First-principles data

Formula & Space group & Case & Functional & Remark & Result \\
\hline
tBuNH2 adsorbed on fluorinated monoclinic HfO2(-111), with 18.3 F per nm² & - & adsorbed as the whole molecule, 0.76 per square nanometre & r2SCAN+rVV10 & the surface is metastable, as it has a lower form; a bond of the surface opens & net Bader charge on the adsorbate 0.18 e; vacuum level shift on adsorption -1.10 eV \\
reaction VS(g) → V(g) + S(g) & - & - & CCSD(T)//ωB97X-D3(BJ) & not checked against measurements; some of this molecule's thresholds have a large triples correction; a ground state's spin is unsure & bond dissociation energy at 0 K 4.34 eV \\
Si & Fd-3m & under (111)[-1-12] shear, all other stress components relaxed & r²SCAN & past the first instability in r2SCAN & true shear stress (at 24.5% shear strain) 13.9 GPa; true shear stress (at 26.2% shear strain) 13.8 GPa; true shear stress (at 28% shear strain) 13.0 GPa \\
Au & Fm-3m & Si_Au center & RPBE + defect scattering theory & - & residual resistivity in the dilute limit 5.65 μΩ cm per at.% \\
gaseous CrS2⁺ & - & quartet, rearranged, cation of: chromium disulfide & ωB97X-D3(BJ) & - & zero-point energy 0.083 eV \\
clean Mo(110) surface & - & C atom (bonded to H, 2 C and Hf; one of 10 alike) of intact adsorbed HfCp2Cl2, coverage = 0.89/nm2 & r2SCAN ΔSCF on r2SCAN+rVV10 geometries & its lab check passed, but had no case like this; at best metastable, as a reacted form is lower; a charge-transfer final state, so the main line may lie higher & core-level C 1s binding energy (from the Fermi level, calibrated to one measured line) 285.16 eV \\
t-ZrO2:Ca (P42/nmc) with 3.12% Ca on the cation sublattice and 1.56% charge-compensating V_O on the O sublattice & - & σ = 0, single SQS configuration, Zr31CaO63 & r²SCAN & the same calculation in r2SCAN+rVV10 missed its lab check & energy relative to the polar Pca21 phase 18.8 meV per formula unit \\
TiCl2 on the Al-terminated (110) surface of Al3Ti & - & - & rev-vdW-DF2 & - & shortest bond from adsorbate Ti to surface Ti 2.61 Å; shortest bond from adsorbate Ti to surface Al 2.84 Å; shortest bond from adsorbate Cl to surface Al 2.51 Å; Ti-Cl bond length within the adsorbate 2.33 Å \\
the aqueous equilibrium [SbF4(OH)2]⁻ + HF ⇌ [SbF5(OH)]⁻ + H2O & - & - & r2SCAN-D4/SMD//B3LYP-D4 with no outer waters & not checked against measurements, and ωB97M-V/SMD's mean absolute error on binding constants is 8.1 log units & log10 of the equilibrium constant at 25 °C 5.2 \\
Ta(NH2)Cl5(ads) → TaCl5(ads) + NH2(ads) on ε-TaN(10-11) (N termination) & - & - & harmonic transition-state theory on RPBE//rev-vdW-DF2 & further bonds break past the saddle & log10 of the forward rate constant in s⁻¹ (200 °C) 12.7; log10 of the forward rate constant in s⁻¹ (300 °C) 12.9; log10 of the forward rate constant in s⁻¹ (400 °C) 13.1; log10 of the backward rate constant in s⁻¹ (300 °C, per site at unit coverages) -4.9 \\
InAs & - & Zn_In center, -1 charge state, excluding phonon scattering by free carriers & r2SCAN + T-matrix and Boltzmann transport & this method missed its lab check on dopants that give free carriers; the defect's scattering is probably a little low; the change in the bonds probably reaches beyond the atoms calculated; the host's gap nearly or wholly closes in this functional & lattice thermal conductivity at 300 K (1e17 defects/cm³) 24.2 W/(m K); lattice thermal conductivity at 300 K (1e18 defects/cm³) 24.1 W/(m K); lattice thermal conductivity at 300 K (1e19 defects/cm³) 23.7 W/(m K); lattice thermal conductivity at 300 K (1e20 defects/cm³) 20.4 W/(m K); lattice thermal conductivity at 300 K (1e21 defects/cm³) 12.1 W/(m K) \\
Al-terminated θ-CuAl2(110)/Cl/Al2-terminated θ-CuAl2(110) junction with 8.2 Cl atoms/nm² & - & stacking from bottom to top, close-packed rows parallel & r²SCAN & an idealized interface & shortest Cl-Al distance 2.26 Å; shortest Cl-Cu distance 3.55 Å \\
the gas-phase reaction Sb(OMe)3 → Sb(OMe)2 + OMe & - & - & a collision-limit estimate on PBE0-D3(BJ) & not checked against measurements & log10 of an upper bound on the high-pressure rate constant in s⁻¹ (200 °C) -14.1; log10 of an upper bound on the high-pressure rate constant in s⁻¹ (300 °C) -8.4; log10 of an upper bound on the high-pressure rate constant in s⁻¹ (400 °C) -4.4 \\
dissociative electron attachment to gas-phase PHF yielding H⁻ and PF & - & - & B2GP-PLYP-D3(BJ)//ωB97X-D3(BJ) & not checked against measurements & thermochemical threshold energy at 0 K 2.48 eV \\
Ge & Fd-3m & B solute atom at an Ge lattice site, coherent TB on (111),, 0 charge state, its own carrier present, heavy-doping regime & PBEsol on rescaled r2SCAN geometries (VASP) & not checked against measurements & segregation energy (on the site nearest the fault plane, negative if bound) 0.057 eV; segregation energy (on the lowest site near the fault, negative if bound) -0.001 eV \\
monoclinic (P21/c) HfO2 with Gd on 6.25% of the cation sites and Nb on 6.25% of the cation sites & - & stress-free, one quasi-random Hf28Gd2Nb2O64 cell & HSE & not checked against measurements & mean optical permittivity 4.34 \\
the gas-phase protolysis SiH2I2 + N2H4 → SiHI2NHNH2 + H2 & - & - & transition-state theory with Eckart tunneling on CCSD(T)//ωB97X-D3(BJ) & the same calculation in ωB97M-V missed its lab check on rates; its basis overbinds saddles with such heavy atoms, so the barrier is probably too low & log10 of the rate constant in cm³ molecule⁻¹ s⁻¹ (100 °C, high-pressure limit) -32.5; log10 of the rate constant in cm³ molecule⁻¹ s⁻¹ (200 °C, high-pressure limit) -28.9; log10 of the rate constant in cm³ molecule⁻¹ s⁻¹ (300 °C, high-pressure limit) -26.4; log10 of the rate constant in cm³ molecule⁻¹ s⁻¹ (400 °C, high-pressure limit) -24.5 \\
(101) face of alpha-cristobalite SiO2 carrying 4.9 hydroxyls per square nanometre as single silanols & - & surface O atom (bonded to Si, and to Sn of the adsorbate; 0.1 Å above the adsorbate-free surface's top heavy atom) beside the adsorbed product of the step O-H* + Sn(NMe2)4 → O-Sn(NMe2)3* + HNMe2, coverage = 0.61/nm2 & r2SCAN ΔSCF on r2SCAN+rVV10 geometries & its lab check passed, but had no case like this; the product may have lower forms & core-level O 1s binding energy (from the vacuum level of the adsorbate-free surface, calibrated to one measured line) 537.18 eV; core-level O 1s binding-energy shift (relative to the substrate's own line) -0.79 eV; initial-state part of the O 1s shift (relative to the substrate's own line) -0.18 eV; final-state (screening) part of the O 1s shift (relative to the substrate's own line) -0.61 eV \\
clean Ru(0001) surface & - & reaction Hhfac → hfac* + H* (by O-H scission; Hhfac = hexafluoroacetylacetone (enol)), surface cell area 1.01 nm² & r2SCAN+rVV10 & this method missed its lab check on barriers & activation barrier (from the adsorbed state) 0.81 eV; transition-state energy (relative to the separated reactants) -2.01 eV \\
Mg-substituted wurtzite BeO (41.7% cation-site substitution) & - & σ = 0, single SQS configuration, Be28Mg20O48 & r2SCAN+rVV10 & not checked against measurements & electromechanical coupling kt² 18.0 % \\
a-InGaZnO4 (low density, 4.75 g/cc) & - & O atom (bonded to 1 In and 3 Zn; to 1 In and 2 Zn without the defect; 3.93 Å from the defect) at an O vacancy (charge +2; the missing O was bonded to 1 In, 1 Ga and 2 Zn; nearest metals Zn at 2.0 Å, Ga at 2.1 Å, Zn at 2.1 Å, In at 2.9 Å and Zn at 3.1 Å) & r²SCAN & such values missed their lab check; a learned potential made the glass & quadrupole coupling C_Q of ¹⁷O -3.02 MHz; field-gradient asymmetry η 0.20 \\
nitrided SiO2 on Si(001) & - & O atom (bonded to 2 Si at 1.60 to 1.68 Å with an angle of 153°; 2.5 Å from the defect's centre; 0.3 Å into the amorphous SiO2 from the interface) at a regular Si-Si bond with added H (charge -1; 1.2 Å into the Si from the interface) in a stack & r2SCAN ΔSCF on HSE06 geometries & atoms' shifts narrowly missed their lab check; one small model of the interface; atoms move off their sites & core-level O 1s binding-energy shift (relative to the same atom without the defect) -0.71 eV \\
BaAu2 & P6/mmm & geometry optimized at the r²SCAN level & LAK & - & product ρλ of resistivity and mean free path (constant mean free path, along a) 21.9 ×10⁻¹⁶ Ω m²; product ρλ of resistivity and mean free path (constant mean free path, along c) 39.6 ×10⁻¹⁶ Ω m²; product ρλ of resistivity and mean free path (constant mean free path, from the conductivity's mean over directions) 25.8 ×10⁻¹⁶ Ω m² \\
gas-phase dissociative electron attachment e⁻ + SiF(OMe) → SiF⁻ + OCH3 & - & - & PBE0-D3(BJ)//ωB97X-D3(BJ) & not checked against measurements & thermochemical threshold energy at 0 K 3.78 eV \\